First-principles data

[r2SCAN+SOC] wurtzite GaP (space group P6₃mc), holes: S (900 K, doping 1e+18 cm⁻³) = 644 uV/K, S (900 K, doping 1e+19 cm⁻³) = 446 uV/K, S (900 K, doping 1e+20 cm⁻³) = 255 uV/K, S (900 K, doping 1e+21 cm⁻³) = 104 uV/K